Computed values

Formula  Space group  System  Theory  Remark  Result  observed
Ga2Al2BAs5  R3m  (11-20) surface, 5.8 Å film  HISS  -  calculated minimum direct energy gap 0.740 eV  -
(010)-oriented intermetallic Ca3Pt4Ga2 surface  #12  8.5 Å thin film  WC  doubtful: it includes the strain energy of another functional's geometry  surface energy 1.32 J/m2  -
NiAlNO  #129  -  PBEsol  -  bulk elastic modulus 194 GPa  -
intermetallic ReAl12  #204  indium-for-aluminum substitution, 8.33% In-doped  LAK  -  near-Fermi-level density of states (DOS, window half-width ≈ 0.4 eV) 0.226 states/eV per atom  -
ordered Sr0.8Ca0.2Te  #139  neutral strontium vacancy (site 2 of 2), 30-atom supercell  r2SCAN  doubtful: the moment doesn't fit the electron count, so bands are partly filled on this k-mesh  total spin moment per cell 1.534 Bohr magnetons; largest single-site spin moment (m_max) 0.595 Bohr magnetons  -
zirconium niobium iron arsenide (ZrNbFe2As2)  #31  -  LDA  -  near-Fermi-level density of states (DOS, window half-width ≈ 0.4 eV) 0.754 states/eV per atom  -
rubidium vanadium bromide (RbVBr3)  -  (10-10) surface slab, roughly 13 Å in thickness, outermost Rb sites occupied by Na  PBEsol  -  magnetic moment per atom 0.60 μB per atom  -
Ba4GeTeIBr  #10  -  SevenNet-l3i5 (machine-learned potential)  -  formation energy -1.49 eV per atom  -
intermetallic MnNi6Zn  #123  neutral nickel on the manganese site, supercell size: 32 atoms, reference: pure elements  MACE-MPA-0 (machine-learned potential)  -  defect formation energy 0.67 eV  -
intermetallic Ag5Cu3  #25  gold-for-silver substitution (next to 7 Ag and 6 Cu), 1 in every 20 substituted  HSE06  -  near-Fermi-level density of states (DOS, window half-width ≈ 0.4 eV) 0.239 states/eV per atom  -
ordered CuIn0.5Al0.5S2  #121  -  r2SCAN  -  direction-averaged hole mass m_h (harmonic mean) 0.535 m0  -
cesium lithium antimonide (CsLi2Sb)  #59  tin-for-antimony substitution, 1 in every 8 substituted  HSE06  -  calculated largest E_g near the Fermi energy 0.567 eV; calculated gap between the highest occupied and lowest unoccupied levels 0.421 eV; total spin moment per cell 1 Bohr magnetons; largest single-site spin moment (m_max) 0.249 Bohr magnetons  -
ordered In0.375Ga0.625N  #6  neutral nitrogen vacancy (site 6 of 8), 32-atom supercell  r2SCAN  -  mean outward displacement of first-shell atoms from the defect site -0.033 Å; greatest distance moved by any host atom 0.310 Å  -
calcium cadmium oxide (Ca2CdO3)  #164  (10-10)-oriented surface, 8.8 Å thin film  HSE06  -  E_vac − E_CBM 2.27 eV  -
AuAsS4  #2  bismuth-for-sulfur substitution (site 1 of 4), 1 in every 24 substituted  HSE06+D3(BJ)  -  calculated largest E_g near the Fermi energy 1.291 eV; calculated gap between the highest occupied and lowest unoccupied levels 0.000 eV  -
H2MnAsO5  #15  neutral hydrogen vacancy, 36-atom supercell  PBEsol  not the ground state  mean outward displacement of first-shell atoms from the defect site 0.303 Å; greatest distance moved by any host atom 0.445 Å  -
americium monoantimonide  #166  yttrium-for-americium substitution, 1 in every 14 substituted  rVV10  -  near-Fermi-level density of states (DOS, window half-width ≈ 0.4 eV) 2.046 states/eV per atom; DOS spin polarization near E_F 6.75 %; total spin moment per cell 6.309 Bohr magnetons; largest single-site spin moment (m_max) 6.228 Bohr magnetons  -
magnesium telluride  #160  bismuth-for-tellurium substitution (site 1 of 3), 1 in every 21 substituted  r2SCANh  -  calculated largest E_g near the Fermi energy 1.781 eV; calculated gap between the highest occupied and lowest unoccupied levels 0.998 eV; total spin moment per cell 1 Bohr magnetons; largest single-site spin moment (m_max) 0.319 Bohr magnetons  undoped MgTe (phase not stated): band gap 3.5 eV (approximate value)
strontium palladium copper antimonide (Sr2PdCu4Sb3)  #115  neutral native strontium interstitial, 30-atom supercell  PBEsol  -  near-Fermi-level density of states (DOS, window half-width ≈ 0.4 eV) 0.313 states/eV per atom  -
zirconium tin selenide (ZrSn3Se8)  #10  two-dimensional structure, layer count 1  HSE06+D3  -  calculated band gap 0.79 eV  -
strontium ruthenium germanide (SrRuGe3)  #107  (100)-oriented surface, 11.1 Å thin film  HSE06  -  near-Fermi-level density of states (DOS, window half-width ≈ 0.2 eV) 0.408 states/eV per atom  -
(11-20)-oriented MnPbTeO6 surface  #149  10.2 Å thin film  PBEsol  not the ground state  largest single-site spin moment (m_max) 2.449 Bohr magnetons  -
stannite-type Cu2HgSnTe4  -  sodium-for-mercury substitution, 1 in every 4 substituted  PBEsol  -  energy of substitution -0.58 eV  -
intermetallic Ba2PtCuZn6  #166  -  HSE12s  -  calculated band gap 0.00 eV  -
intermetallic Nb2CuZn3  #194  aluminum-for-zinc substitution, 1 in every 18 substituted  r2SCAN  -  energy of substitution -0.82 eV  -
(001)-oriented intermetallic IrBi2 surface  #12  5.8 Å thin film  HSE06  doubtful: it includes the strain energy of another functional's geometry  surface energy 0.45 J/m2  -
VMoS2Se2  Cm  -  TM  -  magnetic moment per atom 0.14 μB per atom  -
intermetallic Ti4NiAgAl6  #44  neutral silver on the titanium site (next to 8 Al, 2 Ni and 2 Ti), 24-atom supercell  r2SCAN+rVV10  -  near-Fermi-level density of states (DOS, window half-width ≈ 0.4 eV) 0.653 states/eV per atom  -
In5NP4  #82  -  HSE12s  -  calculated largest E_g near the Fermi energy 0.966 eV; calculated gap between the highest occupied and lowest unoccupied levels 0.966 eV  -
AsP3Se6  Cm  -  r2SCAN+D3(BJ)  -  atomic volume 22.9 Å^3/atom  -
intermetallic Ta3WCo8  #156  neutral cobalt vacancy (site 3 of 4), 36-atom supercell  PBEsol  -  near-Fermi-level density of states (DOS, window half-width ≈ 0.4 eV) 1.424 states/eV per atom; DOS spin polarization near E_F -6.40 %; largest single-site spin moment (m_max) 0.596 Bohr magnetons  -
Si5Ge4Sn  C2  Sb substituting for Sn, 25% Sb  r2SCAN  -  average distance from the dopant site to its 4 nearest neighbors 2.634 Å; relative change in volume per atom -0.142 %  -